Simulation summary

With hybrid DFT (HSE06), we obtain for interstitial Fe in alpha-quartz SiO2 (space group P3221) (charge +1, spin 3/2, about C2 symmetry, nucleus: O with 2 Si at 1.61 to 1.63 Å, 2.95 Å from the atom with the most spin, mean of 2 alike) a ¹⁷O HFC principal value A_ii (lowest in magnitude) of 0.14 MHz, a ¹⁷O HFC principal value A_ii (second largest in magnitude) of 1.42 MHz, a ¹⁷O principal hyperfine coupling constant (largest in magnitude) of 1.49 MHz and an A_iso^core(¹⁷O) of 0.06 MHz.